- NaGaCl₄ (sodium tetrachlorogallate) (P2₁2₁2₁, No. 19): r2SCAN+rVV10 per-axis rms displacement of Na atoms from equilibrium at 298 K 0.209 Å, per-axis rms displacement of Ga atoms from equilibrium at 298 K 0.145 Å, per-axis rms displacement of Cl atoms from equilibrium at 298 K 0.170 Å
- TiIn₂MgO₆ (R3, No. 146): r2SCAN meta-GGA per-axis rms displacement of Mg atoms from equilibrium at 298 K 0.073 Å, per-axis rms displacement of In atoms from equilibrium at 298 K 0.066 Å, per-axis rms displacement of Ti atoms from equilibrium at 298 K 0.065 Å, per-axis rms displacement of O atoms from equilibrium at 298 K 0.074 Å
- ZnSmCsTe₃ (Cmcm, No. 63): r2SCAN+rVV10 per-axis rms displacement of Cs atoms from equilibrium at 298 K 0.162 Å, per-axis rms displacement of Sm atoms from equilibrium at 298 K 0.118 Å, per-axis rms displacement of Zn atoms from equilibrium at 298 K 0.136 Å, per-axis rms displacement of Te atoms from equilibrium at 298 K 0.118 Å
- TiBa₄P₄ (P-43n, No. 218): r2SCAN+rVV10 per-axis rms displacement of Ba atoms from equilibrium at 298 K 0.114 Å, per-axis rms displacement of Ti atoms from equilibrium at 298 K 0.091 Å, per-axis rms displacement of P atoms from equilibrium at 298 K 0.113 Å
- SmSeO₃Cl (Pnma, No. 62): r2SCAN meta-GGA per-axis rms displacement of Sm atoms from equilibrium at 298 K 0.095 Å, per-axis rms displacement of Se atoms from equilibrium at 298 K 0.105 Å, per-axis rms displacement of Cl atoms from equilibrium at 298 K 0.167 Å, per-axis rms displacement of O atoms from equilibrium at 298 K 0.134 Å
- AlZnON (Pca2₁, No. 29): r2SCAN meta-GGA per-axis rms displacement of Zn atoms from equilibrium at 298 K 0.091 Å, per-axis rms displacement of Al atoms from equilibrium at 298 K 0.065 Å, per-axis rms displacement of O atoms from equilibrium at 298 K 0.075 Å, per-axis rms displacement of N atoms from equilibrium at 298 K 0.080 Å
- GaRhTiMg (F-43m, No. 216): r2SCAN meta-GGA per-axis rms displacement of Mg atoms from equilibrium at 298 K 0.090 Å, per-axis rms displacement of Ti atoms from equilibrium at 298 K 0.073 Å, per-axis rms displacement of Rh atoms from equilibrium at 298 K 0.073 Å, per-axis rms displacement of Ga atoms from equilibrium at 298 K 0.080 Å
- MnMgP₄O₁₂ (C2/c, No. 15): r2SCAN+U per-axis rms displacement of Mg atoms from equilibrium at 298 K 0.083 Å, per-axis rms displacement of Mn atoms from equilibrium at 298 K 0.083 Å, per-axis rms displacement of P atoms from equilibrium at 298 K 0.077 Å, per-axis rms displacement of O atoms from equilibrium at 298 K 0.105 Å
- Ni₃V₂O₈ (nickel orthovanadate) (Cmce, No. 64): r2SCAN+U per-axis rms displacement of Ni atoms from equilibrium at 298 K 0.067 Å, per-axis rms displacement of V atoms from equilibrium at 298 K 0.060 Å, per-axis rms displacement of O atoms from equilibrium at 298 K 0.078 Å
- ScSbS₃ (P2₁/m, No. 11): r2SCAN+rVV10 per-axis rms displacement of Sc atoms from equilibrium at 298 K 0.096 Å, per-axis rms displacement of Sb atoms from equilibrium at 298 K 0.101 Å, per-axis rms displacement of S atoms from equilibrium at 298 K 0.100 Å
- La₂TeO₆ (lanthanum orthotellurate) (P2₁2₁2₁, No. 19): r2SCAN meta-GGA per-axis rms displacement of La atoms from equilibrium at 298 K 0.072 Å, per-axis rms displacement of Te atoms from equilibrium at 298 K 0.063 Å, per-axis rms displacement of O atoms from equilibrium at 298 K 0.094 Å
- L12 Ni₃Fe (Pm-3m, No. 221): r2SCAN meta-GGA per-axis rms displacement of Fe atoms from equilibrium at 298 K 0.062 Å, per-axis rms displacement of Ni atoms from equilibrium at 298 K 0.062 Å
- SnCuGd₃S₇ (P6₃, No. 173): r2SCAN meta-GGA per-axis rms displacement of Gd atoms from equilibrium at 298 K 0.099 Å, per-axis rms displacement of Cu atoms from equilibrium at 298 K 0.125 Å, per-axis rms displacement of Sn atoms from equilibrium at 298 K 0.093 Å, per-axis rms displacement of S atoms from equilibrium at 298 K 0.097 Å
- BaCaFe4O7 (Cc): r2SCAN+U per-axis rms displacement of Ba atoms from equilibrium at 298 K 0.129 Å, per-axis rms displacement of Ca atoms from equilibrium at 298 K 0.090 Å, per-axis rms displacement of Fe atoms from equilibrium at 298 K 0.095 Å, per-axis rms displacement of O atoms from equilibrium at 298 K 0.120 Å
- LiNdTiO4 (P4/nmm): r2SCAN meta-GGA per-axis rms displacement of Li atoms from equilibrium at 298 K 0.114 Å, per-axis rms displacement of Nd atoms from equilibrium at 298 K 0.070 Å, per-axis rms displacement of Ti atoms from equilibrium at 298 K 0.064 Å, per-axis rms displacement of O atoms from equilibrium at 298 K 0.088 Å
- MgAs₂O₆ (P-31m, No. 162): r2SCAN meta-GGA per-axis rms displacement of Mg atoms from equilibrium at 298 K 0.076 Å, per-axis rms displacement of As atoms from equilibrium at 298 K 0.054 Å, per-axis rms displacement of O atoms from equilibrium at 298 K 0.066 Å
- Mn₂MgF₆ (P4₂/mnm, No. 136): r2SCAN+U per-axis rms displacement of Mg atoms from equilibrium at 298 K 0.085 Å, per-axis rms displacement of Mn atoms from equilibrium at 298 K 0.089 Å, per-axis rms displacement of F atoms from equilibrium at 298 K 0.111 Å
- NbLa₂RbO₆ (C2/m, No. 12): r2SCAN meta-GGA per-axis rms displacement of Rb atoms from equilibrium at 298 K 0.103 Å, per-axis rms displacement of La atoms from equilibrium at 298 K 0.072 Å, per-axis rms displacement of Nb atoms from equilibrium at 298 K 0.066 Å, per-axis rms displacement of O atoms from equilibrium at 298 K 0.091 Å
- NbTi₄C₄ (I4/m, No. 87): r2SCAN meta-GGA per-axis rms displacement of Ti atoms from equilibrium at 298 K 0.052 Å, per-axis rms displacement of Nb atoms from equilibrium at 298 K 0.062 Å, per-axis rms displacement of C atoms from equilibrium at 298 K 0.059 Å
- Sc6Rh7Al16 (Fm-3m): r2SCAN meta-GGA per-axis rms displacement of Sc atoms from equilibrium at 298 K 0.087 Å, per-axis rms displacement of Rh atoms from equilibrium at 298 K 0.076 Å, per-axis rms displacement of Al atoms from equilibrium at 298 K 0.076 Å
- Bi₂Ca₂Ba (P-3m1, No. 164): r2SCAN+rVV10 per-axis rms displacement of Ba atoms from equilibrium at 298 K 0.119 Å, per-axis rms displacement of Ca atoms from equilibrium at 298 K 0.120 Å, per-axis rms displacement of Bi atoms from equilibrium at 298 K 0.114 Å
- NbGd₃O₇ (Pnma, No. 62): r2SCAN meta-GGA per-axis rms displacement of Gd atoms from equilibrium at 298 K 0.071 Å, per-axis rms displacement of Nb atoms from equilibrium at 298 K 0.063 Å, per-axis rms displacement of O atoms from equilibrium at 298 K 0.095 Å
- BaSrTeSe (R3m): r2SCAN+rVV10 per-axis rms displacement of Ba atoms from equilibrium at 298 K 0.106 Å, per-axis rms displacement of Sr atoms from equilibrium at 298 K 0.107 Å, per-axis rms displacement of Te atoms from equilibrium at 298 K 0.105 Å, per-axis rms displacement of Se atoms from equilibrium at 298 K 0.106 Å
- MoNa₂Br₆ (R-3, No. 148): r2SCAN+U+rVV10 per-axis rms displacement of Na atoms from equilibrium at 298 K 0.200 Å, per-axis rms displacement of Mo atoms from equilibrium at 298 K 0.135 Å, per-axis rms displacement of Br atoms from equilibrium at 298 K 0.163 Å